First-principles data

r2SCAN+rVV10 gives the reaction Si-C + HCl → Si-Cl + H-C of one molecule with one Si-C bond in organosilicate glass (SiCOH) with CH2 as a quarter of its bridges (modelled as Si32C16O48H32) (at one 1.87 Å bond picked for a low transition state, with the attacked Si bonded to 2 O and 2 C, and the leaving C to 2 H and 2 Si at angles of 108°, 108° and 120° to the bond, in the product) (remark: the glass is a bond-switching model) a Si···C separation of the attacked centre and the leaving atom of 3.39 Å, a Si(attacked)–Cl(molecule) distance of 2.10 Å, a Cl(molecule)–H(transferred) distance of 2.72 Å and a distance d(C–H) between the leaving and transferred atoms of 1.08 Å. r2SCAN+rVV10 predicts that the reaction Si-CH3 + HBr → Si-Br + CH4 of one molecule with one Si-CH3 bond in Si27C18O45H54 model of organosilicate glass (SiCOH) with a methyl-to-silicon ratio of 2:3 (at one 1.85 Å bond picked for a low transition state, with the attacked Si bonded to 3 O and 1 C, and the leaving C to 3 H and 1 Si at angles of 110°, 111° and 112° to the bond, with the molecule beside it, before it reacts) (remark: the glass is a bond-switching model) has a Si···C separation of the attacked centre and the leaving atom of 1.85 Å, a Si(attacked)–Br(molecule) distance of 4.02 Å, a Br(molecule)–H(transferred) distance of 1.44 Å and a distance d(C–H) between the leaving and transferred atoms of 3.46 Å. r2SCAN+rVV10 predicts that the reaction Si-C + HBr → Si-Br + H-C of one molecule with one Si-C bond in hydrogenated amorphous silicon carbonitride (SiCN:H) with 39% H (modelled as Si36N22C28H54) (at one 1.87 Å bond picked for a low product, with the attacked Si bonded to 1 H, 1 N and 2 C, and the leaving C to 4 Si at angles of 104°, 108° and 129° to the bond, with the molecule beside it, before it reacts) (remark: the glass is a bond-switching model) has a Si···C separation of the attacked centre and the leaving atom of 1.86 Å, a Si(attacked)–Br(molecule) distance of 6.90 Å, a Br(molecule)–H(transferred) distance of 1.43 Å and a distance d(C–H) between the leaving and transferred atoms of 7.23 Å. r2SCAN+rVV10 gives the reaction Si-C + H2 → Si-H + H-C of one molecule with one Si-C bond in non-crystalline silicon oxycarbide containing 9 atom % C but no H (simulation cell Si42C10O64) (at one 2.05 Å bond picked for a low transition state, with the attacked Si bonded to 2 O and 2 C, and the leaving C to 4 Si at angles of 100°, 101° and 113° to the bond, in the product) (remark: the glass is a bond-switching model) a Si···C separation of the attacked centre and the leaving atom of 3.34 Å, a r(Si_attacked–H_mol) for the molecule's attacking atom of 1.46 Å, a distance d(H–H) between the molecule's attacking atom and the atom being transferred of 3.54 Å and a distance d(C–H) between the leaving and transferred atoms of 1.10 Å.